DFT (PBEsol) run on ordered HgS₀.₂₅Se₀.₇₅ (space group No. 8), on the lattice of Cd4SSe3 finished: lowest optical-branch frequency at the BZ center (negative for an imaginary mode) = 14.88 cm⁻¹